{"formula": "low-density a-InGaZnO4 (ρ = 5.53 g/cm³)", "case": "O atom (bonded to 1 In and 2 Ga; 3.48 Å from the defect) at an O vacancy holding two H (charge +2; as one H on metal and a hydroxyl; the missing O was bonded to 2 In and 1 Zn; nearest metals In at 2.1 Å, In at 2.1 Å, Zn at 2.6 Å, Zn at 3.6 Å and Zn at 3.6 Å)", "xc": "LAK on r2SCAN geometries", "remark": "such values missed their lab check; a learned potential made the glass", "quadrupole coupling C_Q of ¹⁷O [MHz]": 5.15}
{"formula": "amorphous InGaZnO_x (In/Ga/Zn molar ratio 2/1/1)", "case": "O atom (bonded to 2 In and 1 Ga; 2.93 Å from the defect) at an O vacancy (charge 0; the missing O was bonded to 1 In, 1 Ga and 1 Zn; nearest metals Ga at 1.5 Å, In at 1.9 Å, Zn at 2.5 Å, Ga at 3.4 Å and Zn at 3.5 Å)", "xc": "LAK on r2SCAN geometries", "remark": "such values missed their lab check; a learned potential made the glass", "quadrupole coupling C_Q of ¹⁷O [MHz]": 4.53}
{"formula": "amorphous InGaZnO_x (In/Ga/Zn molar ratio 3/1/1)", "case": "O atom (bonded to 3 In and 1 Zn; 3.09 Å from the defect) at an O vacancy holding two H (charge 0; as two H on metals; the missing O was bonded to 3 In; nearest metals In at 2.0 Å, In at 2.2 Å, In at 2.5 Å, Zn at 2.6 Å and In at 3.6 Å)", "xc": "r²SCAN", "remark": "such values missed their lab check; a learned potential made the glass; the sign means little, as η is near 1", "quadrupole coupling C_Q of ¹⁷O [MHz]": 1.91, "field-gradient asymmetry η": 0.91}
{"formula": "amorphous InGaZnO_x (In/Ga/Zn molar ratio 5/1/3)", "case": "O atom (bonded to 2 In and 2 Zn; 3.45 Å from the defect) at interstitial H (charge +1; as a hydroxyl; nearest metals In at 2.3 Å, In at 2.5 Å, In at 2.6 Å, Ga at 2.6 Å and In at 3.2 Å)", "xc": "LAK on r2SCAN geometries", "remark": "such values missed their lab check; a learned potential made the glass", "quadrupole coupling C_Q of ¹⁷O [MHz]": -1.88}
{"formula": "amorphous-phase Ga2O3", "case": "O atom (bonded to 3 Ga at 1.84 to 2.03 Å) (the lower in coupling of 2 such), defect-free, melt-quenched sample 1", "xc": "LAK on r2SCAN geometries", "remark": "such values missed their lab check; a learned potential made the glass", "quadrupole coupling C_Q of ¹⁷O [MHz]": 3.87}
{"formula": "amorphous InGaZnO_x (In/Ga/Zn molar ratio 1/2/1)", "case": "O atom (bonded to 1 In and 2 Ga at 1.85 to 2.14 Å), defect-free, melt-quenched sample 4", "xc": "LAK on r2SCAN geometries", "remark": "such values missed their lab check; a learned potential made the glass", "quadrupole coupling C_Q of ¹⁷O [MHz]": 4.56}
{"formula": "amorphous InGaZnO_x (In/Ga/Zn molar ratio 4/1/1)", "case": "O atom (bonded to 3 In; 3.06 Å from the defect) at an O vacancy holding one H (charge +1; as H on metal; the missing O was bonded to 3 In and 1 Ga; nearest metals In at 2.2 Å, In at 2.2 Å, In at 2.3 Å, Ga at 2.4 Å and In at 3.1 Å)", "xc": "LAK on r2SCAN geometries", "remark": "such values missed their lab check; a learned potential made the glass", "quadrupole coupling C_Q of ¹⁷O [MHz]": 5.30}
{"formula": "amorphous InGaZnO_x (In/Ga/Zn molar ratio 2/2/1)", "case": "O atom (bonded to 3 Ga; 3.77 Å from the defect) at interstitial H (charge -1; as H on metal; nearest metals Zn at 1.6 Å, In at 1.9 Å, In at 3.0 Å, Zn at 3.3 Å and Zn at 3.3 Å)", "xc": "HSE06 on r2SCAN geometries", "remark": "such values missed their lab check; a learned potential made the glass; usually not the lowest form at this charge; includes a lasting rearrangement of the glass", "quadrupole coupling C_Q of ¹⁷O [MHz]": 5.06}
{"formula": "amorphous In-Ga-Zn oxide (In:Ga:Zn = 1:3:2)", "case": "O atom (bonded to 2 Ga and 1 Zn at 1.84 to 1.98 Å), defect-free, quenched sample 4", "xc": "r2SCAN with semicore states", "remark": "such values missed their lab check; a learned potential made the glass", "quadrupole coupling C_Q of ¹⁷O [MHz]": 5.99}
{"formula": "amorphous InGaZnO_x (In/Ga/Zn molar ratio 3/1/2)", "case": "O atom (bonded to 1 In, 1 Ga and 1 Zn at 1.82 to 2.13 Å), defect-free, melt-quenched sample 7", "xc": "r2SCAN with semicore states", "remark": "such values missed their lab check; a learned potential made the glass", "quadrupole coupling C_Q of ¹⁷O [MHz]": 5.44}
{"formula": "amorphous InGaZnO_x (In/Ga/Zn molar ratio 1/3/6)", "case": "O atom (bonded to 2 In and 1 Ga at 1.84 to 2.20 Å), defect-free, melt-quenched sample 3", "xc": "HSE06 on r2SCAN geometries", "remark": "such values missed their lab check; a learned potential made the glass", "quadrupole coupling C_Q of ¹⁷O [MHz]": 5.70}
{"formula": "amorphous In-Zn-O with In:Zn = 1:3", "case": "O atom (bonded to 1 In and 3 Zn; 3.30 Å from the defect) at interstitial H (charge -1; as a hydroxyl; nearest metals Zn at 2.4 Å, Zn at 2.4 Å, In at 2.5 Å, In at 2.6 Å and Zn at 3.4 Å)", "xc": "HSE06 on r2SCAN geometries", "remark": "such values missed their lab check; a learned potential made the glass; it may ionize in a larger cell; metals trap two of the electrons, and in HSE06 such forms are almost never as stable as charge +1; the sign means little, as η is near 1", "quadrupole coupling C_Q of ¹⁷O [MHz]": -1.74}